Simulation summary

1. SnGe5Si2 (Amm2): MACE-MPA-0 (machine-learned potential) atomic volume 23.8 Å^3/atom
2. Hf4TaNbC6 (C2/m): GGA-PBEsol atomic volume 11.8 Å^3/atom
3. Rb2SCl6 (Fm-3m), +1% uniaxial strain along [111]: PET-OMat-S (machine-learned potential) atomic volume 29.7 Å^3/atom
4. Ti2Pt2Ni2InAl (P-4m2): GGA-PBEsol atomic volume 14.5 Å^3/atom